DFT results

Compound	Case	Method	Remark	Result
hydroxylated α-Al2O3(0001), with 15.3 bridging OH per nm²	band of the bend of CH bonded to two C (the 9th highest in wavenumber of 9 such; one mode per cell) at the reacting site after the step O-H* + SiPh(OMe)3 → O-SiPh(OMe)2* + MeOH, 1.4 nm² cell	r²SCAN+rVV10	not checked against measurements; the product may have lower forms	infrared band strength per cell for out-of-plane polarisation 38 km/mol
OH-terminated α-cristobalite SiO$_2$(101) with 4.9 single Si-OH groups per nm²	band of the O-H stretch of OH bonded to Ta (3 modes per cell) at the reacting site before the step Ta-O-H* + HfCl4 → Ta-O-HfCl3* + HCl (earlier: TaCl5 binds at O-H and loses Cl as HCl, then H2O replaces the grafted group's Cl with OH, releasing HCl (four times)), 1.6 nm² cell	DFT-PBEsol	not checked against measurements; rough, from few k-points	IR intensity per cell summed over both in-plane directions 220 km/mol